Calculated properties

Formula	Symmetry	Theory	Result
tetragonal perovskite KMnF<sub>3</sub>	I4/mcm, no. 140	r²SCAN+U	mean K on-site force constant 34 N/m; mean Mn on-site force constant 184 N/m; mean F on-site force constant 78 N/m
BiAsO<sub>3</sub>	P2<sub>1</sub>/c, no. 14	r²SCAN+rVV10	mean Bi on-site force constant 194 N/m; mean As on-site force constant 414 N/m; mean O on-site force constant 195 N/m
Se2O5	P21/c	r²SCAN+rVV10	mean Se on-site force constant 667 N/m; mean O on-site force constant 253 N/m
Ca<sub>6</sub>Se<sub>5</sub>S	C2/m, no. 12	r²SCAN+rVV10	mean Ca on-site force constant 83 N/m; mean Se on-site force constant 90 N/m; mean S on-site force constant 82 N/m